Q: What does PBE0-D3(BJ)/SMD//B3LYP-D4 with 12 explicit outer waters give for the aqueous equilibrium [Ce(NH3)(H2O)8]³⁺ ⇌ [Ce(NH3)(OH)(H2O)6]²⁺ + H2O + H⁺ (remark: the same calculation in ωB97M-V/SMD missed its lab check; the method's mean absolute error on like measurements is 2.2 log units)?
A: The acid ionization constant (pK_a) at 25 °C is 6.8.

Task: estimate the PBE0-D3(BJ)/SMD//B3LYP-D4 with 12 explicit outer waters result for the solution equilibrium NH<sub>2</sub>OH ⇄ NH<sub>2</sub>O⁻ + H⁺ (solvent: water) (ligand, in any protonation state: hydroxylamine) (remark: the method's mean absolute error on like measurements is 1.6 log units).
Answer: acid ionization constant (pK_a) at 25 °C 9.9

Q: What does PBE0-D3(BJ)/SMD//B3LYP-D4 with 12 explicit outer waters give for the acid dissociation [Zr(H<sub>3</sub>SiO<sub>4</sub>)(OH)<sub>3</sub>(H<sub>2</sub>O)<sub>2</sub>] ⇌ [Zr(H<sub>3</sub>SiO<sub>4</sub>)(OH)<sub>4</sub>(H<sub>2</sub>O)]⁻ + H⁺ in water (ligand, in any protonation state: silicate) (remark: the same calculation in ωB97M-V/SMD missed its lab check; the method's mean absolute error on like measurements is 2.2 log units)?
A: The acid ionization constant (pK_a) at 25 °C is 9.5.

Q: What does ωB97M-V/SMD//B3LYP-D4 with no outer waters and a literature proton hydration energy give for the aqueous equilibrium [Ni(OH)2(H2O)4] ⇌ [Ni(OH)3(H2O)3]⁻ + H⁺ (remark: this method missed its lab check; the method's mean absolute error on like measurements is 4.1 log units)?
A: The acid ionization constant (pK_a) at 25 °C is 15.5 and the standard Gibbs free energy of reaction at 25 °C is 88.6 kJ mol⁻¹.

Q: What does PBE0-D3(BJ)/SMD//B3LYP-D4 with 12 explicit outer waters give for the acid dissociation [PbF<sub>2</sub>(H<sub>2</sub>O)] ⇌ [PbF<sub>2</sub>(OH)]⁻ + H⁺ in water (remark: the same calculation in ωB97M-V/SMD missed its lab check; the method's mean absolute error on like measurements is 2.2 log units)?
A: The acid ionization constant (pK_a) at 25 °C is 7.7.

Q: What does PBE0-D3(BJ)/SMD//B3LYP-D4 with no outer waters and a literature proton hydration energy give for the aqueous equilibrium [CrO2(O2)(H2O)] ⇌ [CrO2(O2)(OH)]⁻ + H⁺ (ligand, in any protonation state: peroxide) (remark: the same calculation in ωB97M-V/SMD missed its lab check; the method's mean absolute error on like measurements is 4.1 log units)?
A: The acid ionization constant (pK_a) at 25 °C is -2.6.

Task: estimate the ωB97M-V/C-PCM//B3LYP-D4 with no outer waters and a literature proton hydration energy result for the aqueous-phase conversion of [MoO(OH)<sub>4</sub>]⁻ to [MoO(OH)<sub>5</sub>]²⁻ that consumes H<sub>2</sub>O and liberates H⁺ (remark: the same calculation in ωB97M-V/SMD missed its lab check).
Answer: acid ionization constant (pK_a) at 25 °C 26.7

Q: What does LC-ωPBE-D3(BJ)/SMD//B3LYP-D4 with no outer waters and a literature proton hydration energy give for the aqueous equilibrium [SiF2(OH)2] + H2O ⇌ [SiF2(OH)3]⁻ + H⁺ (remark: the same calculation in ωB97M-V/SMD missed its lab check; the method's mean absolute error on like measurements is 4.1 log units)?
A: The acid ionization constant (pK_a) at 25 °C is 5.1.

Task: estimate the r²SCAN-D4/SMD//B3LYP-D4 with 12 explicit outer waters result for [Ag(C<sub>3</sub>H<sub>4</sub>N<sub>2</sub>)(H<sub>2</sub>O)<sub>2</sub>]⁺ = [Ag(C<sub>3</sub>H<sub>4</sub>N<sub>2</sub>)(OH)] + H<sub>2</sub>O + H⁺ (aqueous) (ligand, in any protonation state: imidazole) (remark: the same calculation in ωB97M-V/SMD missed its lab check; the method's mean absolute error on like measurements is 2.6 log units).
Answer: acid ionization constant (pK_a) at 25 °C 8.7

Task: estimate the ωB97M-V/SMD//B3LYP-D4 with 12 explicit outer waters result for C<sub>5</sub>H<sub>10</sub>NO<sub>4</sub>⁺ = C<sub>5</sub>H<sub>9</sub>NO<sub>4</sub> + H⁺ in aqueous solution (ligand, in any protonation state: L-glutamate) (remark: the method's mean absolute error on like measurements is 1.1 log units).
Answer: acid ionization constant (pK_a) at 25 °C 1.6 and standard Gibbs free energy of reaction at 25 °C 8.9 kJ mol⁻¹

Task: estimate the PBE0-D3(BJ)/SMD//B3LYP-D4 with 12 explicit outer waters result for the acid dissociation [CoF<sub>2</sub>(H<sub>2</sub>O)<sub>4</sub>] ⇌ [CoF<sub>2</sub>(OH)(H<sub>2</sub>O)<sub>3</sub>]⁻ + H⁺ in water (remark: the same calculation in ωB97M-V/SMD missed its lab check; the method's mean absolute error on like measurements is 2.2 log units).
Answer: acid ionization constant (pK_a) at 25 °C 9.0

Q: What does PBE0-D3(BJ)/SMD//B3LYP-D4 with no outer waters and a literature proton hydration energy give for the reaction [MnF(H<sub>2</sub>O)<sub>5</sub>]⁺(aq) ⇌ [MnF(OH)(H<sub>2</sub>O)<sub>4</sub>](aq) + H⁺(aq) (remark: the same calculation in ωB97M-V/SMD missed its lab check; the method's mean absolute error on like measurements is 4.1 log units)?
A: The acid ionization constant (pK_a) at 25 °C is 14.6.

Task: estimate the PBE0-D3(BJ)/SMD//B3LYP-D4 with no outer waters and a literature proton hydration energy result for the aqueous equilibrium HS⁻ ⇌ S²⁻ + H⁺ (ligand, in any protonation state: sulfide) (remark: the same calculation in ωB97M-V/SMD missed its lab check; the method's mean absolute error on like measurements is 3.8 log units).
Answer: acid ionization constant (pK_a) at 25 °C 41.9

Task: estimate the ωB97M-V/SMD//B3LYP-D4 with 12 explicit outer waters result for the acid dissociation [Nb(C<sub>6</sub>H<sub>6</sub>O<sub>7</sub>)(OH)<sub>3</sub>] ⇌ [Nb(C<sub>6</sub>H<sub>5</sub>O<sub>7</sub>)(OH)<sub>3</sub>]⁻ + H⁺ in water (ligand, in any protonation state: citrate) (remark: this method missed its lab check; the method's mean absolute error on like measurements is 1.6 log units).
Answer: acid ionization constant (pK_a) at 25 °C -0.5 and standard Gibbs free energy of reaction at 25 °C -3.0 kJ mol⁻¹

Q: What does LC-ωPBE-D3(BJ)/SMD//B3LYP-D4 with no outer waters and a literature proton hydration energy give for the acid dissociation [BF<sub>2</sub>(OH)<sub>2</sub>]⁻ ⇌ [BOF<sub>2</sub>(OH)]²⁻ + H⁺ in aqueous solution (remark: the same calculation in ωB97M-V/SMD missed its lab check; the method's mean absolute error on like measurements is 4.1 log units)?
A: The acid ionization constant (pK_a) at 25 °C is 30.1.

Task: estimate the r²SCAN-D4/SMD//B3LYP-D4 with 12 explicit outer waters result for the aqueous equilibrium [Fe(NH2OH)(H2O)5]²⁺ ⇌ [Fe(NH2OH)(OH)(H2O)4]⁺ + H⁺ (ligand, in any protonation state: hydroxylamine) (remark: the same calculation in ωB97M-V/SMD missed its lab check; the method's mean absolute error on like measurements is 2.6 log units).
Answer: acid ionization constant (pK_a) at 25 °C 7.8

Task: estimate the ωB97M-V/C-PCM//B3LYP-D4 with no outer waters and a literature proton hydration energy result for the reaction [PbCl(H<sub>2</sub>O)<sub>3</sub>]⁺(aq) ⇌ [PbCl(OH)(H<sub>2</sub>O)<sub>2</sub>](aq) + H⁺(aq) (remark: the same calculation in ωB97M-V/SMD missed its lab check).
Answer: acid ionization constant (pK_a) at 25 °C 3.1

Q: What does ωB97M-V/SMD//B3LYP-D4 with 12 explicit outer waters give for the aqueous equilibrium [Co(NH3)3(H2O)3]³⁺ ⇌ [Co(NH3)3(OH)(H2O)2]²⁺ + H⁺ (remark: this method missed its lab check; the method's mean absolute error on like measurements is 1.6 log units; a species may have a lower form)?
A: The acid ionization constant (pK_a) at 25 °C is 4.0 and the standard Gibbs free energy of reaction at 25 °C is 22.8 kJ mol⁻¹.

Task: estimate the ωB97M-V/SMD//B3LYP-D4 with no outer waters and a literature proton hydration energy result for the dissociation equilibrium [In(C<sub>4</sub>H<sub>5</sub>O<sub>6</sub>)(H<sub>2</sub>O)<sub>5</sub>]²⁺ ⇄ H⁺ + [In(C<sub>4</sub>H<sub>4</sub>O<sub>6</sub>)(H<sub>2</sub>O)<sub>4</sub>]⁺ + H<sub>2</sub>O in aqueous medium (ligand, in any protonation state: L-tartrate) (remark: this method missed its lab check; the method's mean absolute error on like measurements is 4.1 log units).
Answer: acid ionization constant (pK_a) at 25 °C -2.6 and standard Gibbs free energy of reaction at 25 °C -14.7 kJ mol⁻¹

Task: estimate the PBE0-D3(BJ)/SMD//B3LYP-D4 with no outer waters and a literature proton hydration energy result for the reaction [MoO<sub>2</sub>(H<sub>2</sub>O)<sub>4</sub>]²⁺ ⇌ [MoO<sub>2</sub>(OH)(H<sub>2</sub>O)<sub>3</sub>]⁺ + H⁺ in aqueous solution (remark: the same calculation in ωB97M-V/SMD missed its lab check; the method's mean absolute error on like measurements is 4.1 log units).
Answer: acid ionization constant (pK_a) at 25 °C -12.3

Q: What does r²SCAN-D4/SMD//B3LYP-D4 with 12 explicit outer waters give for the solution equilibrium C<sub>6</sub>H<sub>13</sub>NO<sub>4</sub> ⇄ C<sub>6</sub>H<sub>12</sub>NO<sub>4</sub>⁻ + H⁺ (solvent: water) (ligand, in any protonation state: bicinate) (remark: the method's mean absolute error on like measurements is 2.0 log units)?
A: The acid ionization constant (pK_a) at 25 °C is 7.7.

Task: estimate the PBE0-D3(BJ)/SMD//B3LYP-D4 with 12 explicit outer waters result for the aqueous equilibrium [SnCl(OH)3(H2O)2] ⇌ [SnCl(OH)4(H2O)]⁻ + H⁺ (remark: the same calculation in ωB97M-V/SMD missed its lab check; the method's mean absolute error on like measurements is 2.2 log units).
Answer: acid ionization constant (pK_a) at 25 °C 5.9

Task: estimate the r²SCAN-D4/SMD//B3LYP-D4 with no outer waters and a literature proton hydration energy result for the reaction [Ru(OH)<sub>3</sub>(H<sub>2</sub>O)<sub>3</sub>]⁺(aq) ⇌ [Ru(OH)<sub>4</sub>(H<sub>2</sub>O)<sub>2</sub>](aq) + H⁺(aq) (remark: the same calculation in ωB97M-V/SMD missed its lab check; the method's mean absolute error on like measurements is 4.0 log units).
Answer: acid ionization constant (pK_a) at 25 °C 1.3

Q: What does ωB97M-V/SMD//B3LYP-D4 with no outer waters and a literature proton hydration energy give for the acid dissociation [Ti(C<sub>6</sub>H<sub>5</sub>O<sub>7</sub>)(OH)(H<sub>2</sub>O)<sub>2</sub>] ⇌ [Ti(C<sub>6</sub>H<sub>5</sub>O<sub>7</sub>)(OH)<sub>2</sub>(H<sub>2</sub>O)]⁻ + H⁺ in water (ligand, in any protonation state: citrate) (remark: this method missed its lab check; the method's mean absolute error on like measurements is 4.1 log units)?
A: The acid ionization constant (pK_a) at 25 °C is -0.3 and the standard Gibbs free energy of reaction at 25 °C is -1.8 kJ mol⁻¹.